rocksalt ZrN (Fm-3m), applied [001]–[110] shear of +2.25% by r2SCAN -> mean nearest-neighbour (NN) spacing 2.293 Å, shortest N–neighbor distance in the first coordination shell 2.293 Å, maximum distance from N to its first-shell neighbors 2.293 Å
hexagonal diamond Si (P63/mmc), +1% biaxial strain in the (11-20) plane by LDA -> E_strained − E_unstrained 2.591 meV atom⁻¹, ⟨σ_∥⟩ (tension positive) 2.140 GPa
MgZrPtAg (F-43m) by PET-OMAD-S (machine-learned potential) -> K_0 126 GPa
Hf2Pd3Ag (P4mm) by r2SCAN -> unit-cell parameter a 3.443 Å, lattice parameter c 8.705 Å, D_calc 12.62 g/cm3, mean nearest-neighbour (NN) spacing 2.791 Å, mean bond length at the Hf site for 10-fold coordination 2.843 Å
MgZr2C (R-3m), at the lattice parameters of MgTi2C by r2SCAN -> mean nearest-neighbour (NN) spacing 2.404 Å, average Zr-site bond length (3 nearest neighbors) 2.202 Å
Rb2TaCl6 (Fm-3m) by MACE-MPA-0 (machine-learned potential) -> E_form -1.78 eV atom⁻¹ [experiment: Rb2TaCl6 (phase not stated): formation enthalpy -1.922 eV/atom (single crystal, 298 K)]
Zr4Ge2CN (P-3m1) by PBEsol -> volume 15.8 A^3/atom
MgZrRuRh (P4mm) by LDA -> E_form -0.55 eV atom⁻¹
CoPt7Ge2 (Cm) by r2SCAN -> volume 15.9 A^3/atom
CaYIr2Rh2 (Imm2) by WC (remark: doubtful: it includes the strain energy of another functional's geometry) -> enthalpy of mixing ΔH_mix from the F-43m end members CaYIr4 and CaYRh4 -10.12 meV atom⁻¹
Ni4CdSb (C2/m) by LDA (remark: doubtful) -> volume 12.9 A^3/atom
SrZn2Si2N (Fmmm) by HISS -> computed E_gap 0.00 eV
YCuO2 (C2/m) by r2SCAN -> volume 15.3 A^3/atom
CuAl2 (Cmcm) by HSE06 -> computed E_gap 0.00 eV [experiment: CuAl2 (CuAl2 type, I4/mcm): band gap 0 eV (a metal, no gap)]
MgAl2Te4 (I-4) by PBEsol -> minimum optical phonon frequency ω_min at the Γ point (imaginary modes negative) 56.31 cm^-1, mean electronic dielectric constant ε_∞ 7.424, lattice thermal conductivity (κ_xx + κ_yy + κ_zz)/3 at 300 K 3.360 W m-1 K-1, 300 K lattice thermal conductivity (LTC) transverse to the c axis 3.018 W m-1 K-1, lattice thermal conductivity parallel to c (300 K) 4.046 W m-1 K-1, average κ_L at 300 K (isotopically pure) 3.438 W m-1 K-1
MnCuAl2 (P4/mmm) by LDA -> magnetization M 0.53 μB per atom